Calculated properties

When LBO (LBO) is calculated with r²SCAN (remark: signs depend on the cell's orientation), the r42 (ionic) is -0.05 pm/V, the r51 (ionic) is 0.16 pm/V, the r23 (ionic) is -0.25 pm/V, the r33 (ionic) is 0.25 pm/V and the r13 (ionic) is 0.38 pm/V. We ran r²SCAN and r²SCAN+rVV10 on CdZnTeSe (R3m) (remark: signs depend on the cell's orientation) and found that its r33 (ionic) is 0.32 pm/V, its r22 (ionic) is -0.33 pm/V, its r51 (ionic) is -0.28 pm/V and its r13 (ionic) is -0.19 pm/V.